First-principles data

When an In atom (bonded to 6 O; 2.71 Å from the defect) at interstitial H (charge -1; as a hydroxyl; nearest metals Ga at 2.3 Å, In at 2.5 Å, In at 2.7 Å, In at 2.7 Å and In at 2.9 Å) in amorphous In-Ga oxide (In:Ga = 1:1) is calculated with r²SCAN (remark: such values missed their lab check, which had only other elements; a learned potential made the glass; metals trap two of the electrons, and in HSE06 such forms are almost never as stable as charge +1), the quadrupole coupling C_Q of ¹¹⁵In is -234 MHz and the field-gradient asymmetry η is 0.57.